Within MACE-MPA-0 (machine-learned potential), GaNi2Si in P63/mmc is found to have an elastic constant C44 of 5.22 GPa and a Poisson's ratio (Hill average) of 0.404.
GaAl3O6 in Pc ([010] axis strained uniaxially by +2%) was studied in r²SCAN, where its lattice constant a equals 4.839 Å, its lattice constant b equals 5.078 Å, its lattice constant c equals 8.539 Å, its density equals 4.728 g/cm³, its mean distance to the nearest neighbour equals 1.880 Å and its shortest distance from O to its first shell of neighbours equals 1.866 Å.
Within PET-OMat-S (machine-learned potential), SnIr2GeSe8 in P-1 (remark: doubtful: it includes the strain energy of another functional's geometry) is found to have a formation energy of -0.3 eV/atom.
Within HSE, Y2InO in R-3m (remark: doubtful: it includes the strain energy of another functional's geometry) is found to have a formation energy of -1.7 eV/atom.